Calculated properties

## reaction Mo(CH2CHCH2)(Cp)* → Mo(CH2CHCH2)* + (Cp)* on Mo(110)
r2SCAN+rVV10//rev-vdW-DF2 results
remark: this method puts whole depositions too far uphill
reaction energy E_rxn, non-interacting separate adsorbates: -0.14 eV

## Si (silicon), Se_Si, net charge +2 e
r2SCAN + T-matrix results
remark: not checked against measurements
frequency of resonant phonon scattering: 7.1 THz

## a-InGaZnO4 with an OH site density of 6.9 sites/nm², reaction HfCl4 → HfCl3* + Cl* at a full inhibitor layer of butanethiol (bound by BuSH + OH* → C4H9S* + H2O; 5.2 per nm²), less one molecule per cell,, lateral cell area 1.16 nm², under 10 Pa of gas
transition-state theory on optB88-vdW//r2SCAN+rVV10 results
remark: not checked against measurements; from a constrained structure, not a true saddle; one patch of a glass that a learned potential made; the slab has a lower form; the top may be a constrained point on the way into the layer; with estimated vibrations
Ea(from adsorbed state, 250 °C) in the Arrhenius rate law: 0.66 eV
log10 of the rate constant from the adsorbed state in s⁻¹ at 250 °C: 8.3
base-10 logarithm of the reverse rate coefficient in s⁻¹ at 250 °C: -1.5
log10 of the reactive sticking probability at 250 °C: -1.6

## Cu (111), bare, HfCl4 adsorbed on a full inhibitor layer of diethyl sulfide (bound by Et2S → C4H9S* + ½ H2; 2.7 per nm²), 1.48 nm² supercell
r2SCAN+rVV10 results
remark: not checked against measurements; the inhibitors move aside, over an unknown barrier
non-dissociative adsorption energy (negative if bound): -1.12 eV